Simulation summary

Mg16TiAl12 (I-43m) (no spin) was studied in r²SCAN, where its shear modulus equals 18.2 GPa and its Young's modulus equals 49.3 GPa.

Within r²SCAN, ordered Cd0.5Zn0.5Se (P-4m2) is found to have a shear modulus of 21 GPa and a Young's modulus of 56 GPa.

Within r²SCAN, NaMgAs (P4/nmm) is found to have a shear modulus of 23 GPa and a Young's modulus of 57 GPa.

cubic antiperovskite Ca3PN was studied in r²SCAN+rVV10, where its shear modulus equals 59 GPa and its Young's modulus equals 139 GPa.

HfTaSe (P4/nmm) was studied in r²SCAN+rVV10, where its shear modulus equals 53 GPa and its Young's modulus equals 130 GPa.

Within r²SCAN+rVV10, magnesium tetraboride (Pnma) is found to have a shear modulus of 119 GPa and a Young's modulus of 289 GPa.

Within r²SCAN, Sr4As2O (I4/mmm) is found to have a shear modulus of 36 GPa and a Young's modulus of 87 GPa.

Sc2MgZn3 (P-3m1) was studied in r²SCAN, where its shear modulus equals 47 GPa and its Young's modulus equals 116 GPa.

Within r²SCAN, HgTl6 (R-3) is found to have a shear modulus of 3 GPa and a Young's modulus of 10 GPa.

Within r²SCAN+rVV10, KNb5Te8 (C2/m) is found to have a shear modulus of 32 GPa and a Young's modulus of 81 GPa.

Al2BiSb (I-42d) was studied in r²SCAN+rVV10, where its shear modulus equals 29 GPa and its Young's modulus equals 74 GPa.

MnHfI6 (P-31c) was studied in r²SCAN+rVV10, where its shear modulus equals 10 GPa and its Young's modulus equals 24 GPa.

Within r²SCAN+rVV10, Na3Cd5 (I-4m2) is found to have a shear modulus of 15 GPa and a Young's modulus of 40 GPa.

Within r²SCAN, Ti3NbIr2 (Cmmm) is found to have a shear modulus of 96 GPa and a Young's modulus of 251 GPa.

lanthanum beryllate (C2/c) was studied in r²SCAN, where its shear modulus equals 82 GPa and its Young's modulus equals 210 GPa.

Zr2Al4C5 (R-3m) was studied in r²SCAN, where its shear modulus equals 138.1 GPa and its Young's modulus equals 335 GPa.

Within r²SCAN, ZrFe6Ge4 (R-3m) is found to have a shear modulus of 62 GPa and a Young's modulus of 164 GPa.

sodium metaaluminate (Pna2_1) was studied in r²SCAN, where its shear modulus equals 47 GPa and its Young's modulus equals 119 GPa.

Within r²SCAN, LiMnFeO4 (Imma) is found to have a shear modulus of 71 GPa and a Young's modulus of 182 GPa.

Within r²SCAN, Cu2ScTe3 (C2/m) is found to have a shear modulus of 19 GPa and a Young's modulus of 49 GPa.

Within r²SCAN, Zr5AlSn2 (I4/mcm) is found to have a shear modulus of 57 GPa and a Young's modulus of 146 GPa.

Within r²SCAN, SrRu2O6 (P-31m) is found to have a shear modulus of 43 GPa and a Young's modulus of 113 GPa.

BaNd2CuO5 (P4/mbm) was studied in r²SCAN+U+rVV10, where its shear modulus equals 69 GPa and its Young's modulus equals 178 GPa.

Within r²SCAN, LiInMo2O8 (C2/c) is found to have a shear modulus of 56 GPa and a Young's modulus of 145 GPa.